Computed values

Crystal	Space group	System	Functional	Remark	Result	lab value
α-cristobalite SiO₂(001) surface	No. 92	slab thickness = 8.6 Å	HSE06	-	calculated Eg 5.44 eV	bulk SiO2 (phase not stated): band gap = 9.0 eV (indirect)
AlBP₂(010) surface	No. 8	slab thickness = 6.6 Å	r2SCAN	doubtful: it includes the strain energy of another functional's geometry	surface energy σ 0.93 J/m^2	-
tantalum niobium vanadium nitride Ta₂NbV₃N₆	No. 174	-	PBE	doubtful: it includes the strain energy of another functional's geometry	TaVN₂–NbVN₂ mixing energy (P6̄ endmembers as reference) 0.247 meV per atom	-
β-AlGaO₃	-	Zn_Al defect, 25% Zn-doped	r2SCAN+D4	-	cell spin magnetic moment 1 μ_B; maximum local spin moment 0.196 μ_B	-